Calculated properties

According to r2SCAN molecular dynamics, the recoil ejection of Br from the surface of Si(100)-(2×1), with one H on each dimer atom, then modified (H replaced by Br: 1.7 per nm²) (kick along the outward normal to the Br atom, which has 1 Br-Si bond to the surface and is outermost, 1.18 nm² cell at 0 K) (remark: not checked against measurements) has an estimated residual outward kinetic energy of Br after escape, for a recoil energy of 4.947 eV of 0.17 eV and an estimated residual outward kinetic energy of Br after escape, for a recoil energy of 5.425 eV of 0.81 eV.